First-principles data

With PBE, we obtain for HfTiWN3 in P3m1 a near-Fermi-level density of states (DOS, window half-width ≈ 0.2 eV) of 0.481 states/eV per atom. With rSCAN, we obtain for BAlAsSb in R3m (at p = 4 GPa) a near-Fermi-level density of states (DOS, window half-width ≈ 0.2 eV) of 0.287 states/eV per atom.